r²SCAN ΔSCF predicts that a Zn atom (neighbours O at 1.89, 2.01, 2.01 and 2.14 Å; nearest metal Zn at 2.72 Å; 2.88 Å from the defect) at interstitial H (charge +1; as a hydroxyl; nearest metals In at 2.6 Å, In at 2.7 Å, In at 2.8 Å, Ga at 2.8 Å and Zn at 2.9 Å) in InGaZnO$_{4}$ (amorphous, quench rate = 270 K/ps) (remark: not checked against measurements; a learned potential made the glass; includes a lasting rearrangement of the glass; without the cell's charged background, about 0.2 eV higher per unit of positive charge) has a Zn 2p core-level binding energy shift relative to the Zn average in the defect-free film of 0.32 eV.